First-principles data

Formula; Theory; Nearest-neighbour C_ads–Al_surf distance [Å]; Nearest-neighbour N_ads–Al_surf distance [Å]; Longest carbon-nitrogen bond length in the adsorbate [Å]
CH₃N(CH₂)CH₂ adsorbate on Ni₂Al₃(101̄1), Al-terminated; rev-vdW-DF2; 2.06; 2.04; 1.52